Experiment gives Na2Ti6O13 (C2/m) a band gap of 3.5 eV (powder). At the PBE0 level, triclinic Na2Ti6O13 in P-1, No. 2 shows a computed largest eigenvalue gap in the neighborhood of the Fermi level of 5.403 eV and a computed HOMO-LUMO gap of 5.403 eV. At the BEEF-vdW level, a neutral Zn-on-Rh antisite in Rh4CuZnGa2 in P4/mmm (32-atom cell, from the pure elements) (remark: doubtful: it includes the strain energy of another functional's geometry) shows a defect formation energy of 0.49 eV. At the vdW-DF-cx level, LaYCd6 in P4/mmm shows a near-Fermi-level density of states (DOS, window half-width ≈ 0.4 eV) of 0.392 states/eV per atom. At the hybrid DFT (HSE06) level, B27 TiSi shows a near-Fermi-level density of states (DOS, window half-width ≈ 0.4 eV) of 0.254 states/eV per atom. At the DFT (r2SCAN) level, orthorhombic RhIn2S4 in Imma, No. 74 shows a lattice parameter along the a axis of 7.465 Å, a unit-cell parameter b of 7.727 Å and a c lattice constant of 10.34 Å. According to DFT-PBEsol, monoclinic LiFeSn2O6(001) in C2/c, No. 15 (11.0 Å thick film) (remark: not the ground state) has a γ_surf of 1.08 J/m^2. At the DFT-PBEsol level, tetragonal Pd7In(100) in I4/mmm, No. 139 (3.9 Å thick film) shows a computed band gap of 0.00 eV. According to HSEsol, the (11-20) surface of PdNi3GeSi in P3m1 (4.0 Å film) has a work function φ of 5.08 eV. According to r²SCAN+rVV10, a two-dimensional (2D) nanosheet of monoclinic CdSn2O2Br2 in C2/m, No. 12 (1-layer-thick film) has an ionization potential (IP) of 6.12 eV. At the DFT-PBEsol level, monoclinic Au7CdInGa2 in C2, No. 5 shows a volume per atom of 18.7 Å³ per atom. At the PET-OMat-S (machine-learned potential) level, trigonal Sr3MnNi2O9 in P-3m1, No. 164 shows a volume per atom of 11.9 Å³ per atom. According to DFT (r2SCAN), orthorhombic MgSc2SnSi in Pmc2_1, No. 26 has a near-Fermi-level density of states (DOS, window half-width ≈ 0.4 eV) of 0.394 states/eV per atom and a ΔE_mix vs. P4/mbm MgSc2Sn2 and P4/mbm MgSc2Si2 of 35.60 meV atom⁻¹. At the hybrid DFT (HSE06) level, a manganese-on-iridium substitution (Mn_Ir) in rhombohedral SrRu2IrGa4 in R-3m, No. 166 (1/4 substitution) (remark: doubtful) shows a substitutional energy of 0.60 eV. According to r²SCAN+SOC, the (001) surface of Zr2Ti2N3 in C2/m (10.2 Å film) has a near-Fermi-level density of states (DOS, window half-width ≈ 0.2 eV) of 0.543 states/eV per atom. According to r²SCAN+rVV10, Nb4Mo3Ru2 in P-3m1 (remark: doubtful: it includes the strain energy of another functional's geometry) has a ΔHf of -0.19 eV atom⁻¹. According to optPBE-vdW, beta′-Mg9Si5 has a ΔHf of -0.14 eV atom⁻¹. At the HSE06+D3(BJ) level, an antimony-on-sulfur substitution (Sb_S) (site 3 of 5) in monoclinic Sn4S5SeTe2 in Pm, No. 6 (1/10 substitution) shows a near-Fermi-level density of states (DOS, window half-width ≈ 0.4 eV) of 0.161 states/eV per atom. At the HISS level, the (100) surface of BaAgCuSb2 in P4/nmm (7.1 Å film) (remark: doubtful: it includes the strain energy of another functional's geometry) shows a γ_surf of 0.65 J/m^2. At the r²SCAN+D3(BJ) level, an aluminum-on-tin substitution (Al_Sn) (next to 3 S and 3 Se) in trigonal Hf2Sn2S5Se3 in P3m1, No. 156 (1/6 substitution) (remark: doubtful) shows a net spin magnetization integrated over the cell of 0.132 Bohr magnetons and a largest atomic spin magnetic moment of 0.034 Bohr magnetons. At the DFT-PBEsol level, trigonal SrZn2F6 in P-31m, No. 162 (remark: without LO-TO splitting) shows a highest Γ-point phonon frequency of 438 cm⁻¹. At the MACE-MPA-0 (machine-learned potential) level, a neutral vacant oxygen site (Va_O) (next to 2 Sn) in trigonal Ba3AlSn2O9 in P-3m1, No. 164 (30-atom supercell, referenced to the pure elements) shows a defect formation energy of 1.41 eV. At the TPSS level, monoclinic InAl5Sb2As4 in Pm, No. 6 shows an electron effective mass m* of 0.14 m_0. According to hybrid DFT (HSE06), trigonal Li6Sn2SiF18 in P3, No. 143 has an electron effective mass m* of 0.92 m_0. According to DFT-PBEsol, monoclinic Y5CS5(100) in C2/m, No. 12 (5.7 Å thick film) has a work function φ of 3.44 eV.